Simulation summary

compound & symmetry & case & theory & result \\
\hline
Cd4SnS5 & R-3m & - & PET-OMat-S (machine-learned potential) & ΔE$_{f}$ -0.5 eV per atom \\
KTlAu$_{2}$I$_{4}$ & No. 23 & (010) biaxial strain, ε$_{∥}$ = -3.6%, ε$_{⊥}$ = 0 & MN12-SX & calculated E$_{gap}$ 3.4 eV \\